Formula  Symmetry  Theory  Mean electron effective mass [electron masses]
tetragonal Ba2SeS  I4_1/amd  r2SCAN+rVV10  0.43
rhombohedral KLiPa2S6  R3  r2SCAN+rVV10  13.00
orthorhombic CaZrO3  -  r²SCAN  1.00
monoclinic MgCo4O8  C2  r2SCAN+U  1.90
orthorhombic Pb2FePaO8  Cmmm  r²SCAN  0.64
monoclinic K3Pm2AcSe6  C2/m  r2SCAN+rVV10  0.55
C4H3NO3  P21/c  r2SCAN+rVV10  3.40
triclinic C30H30O4  P-1  r2SCAN+rVV10  17.00